DFT results

FeRuCo8Cu6 (space group Fmmm) / SevenNet-0 (machine-learned potential) / formation energy per atom 0.17 eV/atom
NaAuPbTe2 (space group P-1), lead-site strontium, 1 in 6 / r2SCAN+rVV10 / calculated largest eigenvalue gap in the neighborhood of the Fermi level 1.425 eV / calculated energy gap between occupied and unoccupied states 1.425 eV
Sr2ZnO2I2 (space group I4/mmm), sheet, 3 layers / LDA / electron affinity (EA) 4.04 eV
Ir2Rh3Pt2 (space group P-1) / HISS / near-Fermi-level density of states (DOS, window half-width ≈ 0.4 eV) 0.802 states/eV per atom
CsLiHgTe2 (space group I-4m2), lithium-site zinc, 1 in 5 / PBEsol / ΔE_sub 1.96 eV
PbZnCd2SSe3 (space group Pm) / BLYP (remark: doubtful) / directionally averaged hole effective mass (harmonic mean) 0.873 mₑ
In3Ag5 (space group Amm2) / r2SCAN / ρ 9.534 g/cm3 / average distance from each atom to its closest neighbor 2.931 Å / length of lattice vector a 4.744 Å / lattice parameter b 6.137 Å / unit cell dimension c 10.57 Å / average distance from Ag to its 12 nearest neighbors 3.004 Å
Cu2SiS3 (space group Cmc21), (110) surface, 5.4 Å film / r2SCAN+D4 / valence band maximum below the vacuum level 5.50 eV
Ga4Al4N7P (space group Pm), neutral gallium-site vacancy (site 4 of 4), 32-atom cell / PBEsol (remark: doubtful: the moment doesn't fit the electron count, so bands are partly filled on this k-mesh) / net spin magnetization integrated over the cell 1.457 μ_B / maximum site-projected spin moment 0.486 μ_B
FePd2Ni5 (space group I4/mmm), neutral nickel-site vacancy (next to 4 Fe and 8 Ni), 32-atom cell, from the pure elements / r2SCAN / formation energy E_f 1.92 eV
MgNi2Si2 (space group I4/mmm), (100) surface, 9.5 Å film / HSE12s / electron work function 4.56 eV
CaMgIn (space group P4/nmm), (100) surface, 17.8 Å film / rev-vdW-DF2 / electron work function 3.36 eV
SrCaMgAsSb (space group Cmc21) / HLE16 / effective mass of electrons 0.40 mₑ
SrCaNI (space group R3m), neutral strontium antisite on the calcium site, 28-atom cell, from the pure elements / MACE-MPA-0 (machine-learned potential) / formation energy E_f 0.14 eV
Nb5Se4 (space group I4/m), Ag substituting for Nb (7-fold site), 1 in 15 / r2SCAN / length of lattice vector a 9.917 Å / unit cell dimension c 3.518 Å / average of the 7 shortest interatomic distances from the doping site 2.780 Å / per-atom volume change ΔV/V0 1.457 %
LiBaOH (space group P4/nmm), Na substituting for Li, 1 in 8 / HSE06 / calculated largest eigenvalue gap in the neighborhood of the Fermi level 3.234 eV / calculated energy gap between occupied and unoccupied states 3.234 eV